At the PBE+D3(BJ) level, a 2D slab of rhombohedral ordered AlTe₀.₅Se₀.₅ in R3m, #160 (number of layers: 4) shows a cleavage energy of 0.29 J/m2. At the MACE-MPA-0+D3(BJ) (machine-learned potential) level, a sheet of brucite MgH2O2 in P-3m1 (1 layer) shows a cleavage energy of 0.49 J/m2. According to rev-vdW-DF2, a sheet of SnGePCl in Pmn21 (2 layers) has a cleavage energy of 0.28 J/m2. According to LDA, a 2D slab of 1T-PtSe₂ (number of layers: 4) has a cleavage energy of 0.45 J/m2. According to MACE-MPA-0+D3(BJ) (machine-learned potential), a sheet of Hf2S3Se in Cm (2 layers) has a cleavage energy of 0.41 J/m2. According to PET-OMat-S+D3(BJ) (machine-learned potential), a 2D slab of rhombohedral Sb₂Te₃ in R3̄m, #166 (number of layers: 3) has a cleavage energy of 0.39 J/m2. At the PET-MAD-S 1.6+D3(BJ) (machine-learned potential) level, a sheet of SnSSe in P3m1 (1 layer) shows a cleavage energy of 0.30 J/m2. At the PET-OMAD-S+D3(BJ) (machine-learned potential) level, a 2D slab of monoclinic YCl₃ in C2/m, #12 (thickness 1 layer) shows a cleavage energy of 0.23 J/m2. At the r2SCAN+rVV10 level, a sheet of CrBr3 in R-3 (1 layer) shows a cleavage energy of 0.21 J/m2. At the PBE+D3(BJ) level, a 2D slab of trigonal GeSSe in P3m1, #156 (number of layers: 2) shows a cleavage energy of 0.38 J/m2. According to PET-MAD-S 1.6+D3(BJ) (machine-learned potential), a 2D slab of monoclinic Mg₂SnBr₆ in C2/m, #12 (thickness 1 layer) has a cleavage energy of 0.18 J/m2. At the LDA level, a 2D slab of monoclinic ordered Sb₂S₁.₅Se₁.₅ in Pm, #6 (number of layers: 2) shows a cleavage energy of 0.34 J/m2. According to LDA, a 2D slab of rhombohedral CdCl₂ in R3̄m, #166 (number of layers: 4) has a cleavage energy of 0.17 J/m2. According to PBE+D3(BJ), a 2D slab of monoclinic Bi₄Sb₂Te₉ in C2/m, #12 (thickness 1 layer) has a cleavage energy of 0.44 J/m2. At the rVV10 level, a 2D slab of 3R-MoTe₂ in R3m, #160 (thickness 1 layer) shows a cleavage energy of 0.44 J/m2. At the rev-vdW-DF2 level, a 2D slab of monoclinic Ta₂PdS₆ in C2/m, #12 (thickness 1 layer) shows a cleavage energy of 0.37 J/m2.